Simulation summary

Calculations on the gallium–carbon complex (Ga<sub>Si</sub>–C<sub>Si</sub>) in α-quartz SiO<sub>2</sub> (space group P3<sub>2</sub>21) (charge 0, spin 1/2, about C1 symmetry, nucleus: O with 2 Si at 1.60 to 1.62 Å, 2.58 Å from the atom with the most spin) with PBEsol on HSE06 geometries yield a ¹⁷O A<sub>iso</sub> of 0.12 MHz, a ¹⁷O anisotropic HFCC A<sub>aniso</sub> (A∥ = A<sub>iso</sub> + 2A_aniso) of -14.8 MHz, a ¹⁷O quadrupole coupling constant of -4.64 MHz and a N↑ − N↓ in the atom's Voronoi cell of 0.086 electrons. With HSE06 hybrid DFT, we obtain for the hydrogen–fluorine complex (H<sub>i</sub>–F<sub>O</sub>) in monoclinic HfO<sub>2</sub> (space group P2<sub>1</sub>/c) (charge +1, spin 1/2, on the O site with 3 Hf at a mean 2.08 Å, about C1 symmetry, nucleus: O with 4 Hf at 2.12 to 2.29 Å, 2.13 Å from the atom with the most spin) (remark: this charge is never the stable one) a ¹⁷O A<sub>iso</sub> of -3.02 MHz, a ¹⁷O anisotropic HFCC A<sub>aniso</sub> (A∥ = A<sub>iso</sub> + 2A_aniso) of -7.05 MHz, a N↑ − N↓ in the atom's Voronoi cell of 0.087 electrons and a p contribution to the site's PAW-sphere spin magnetisation of 0.021 electrons.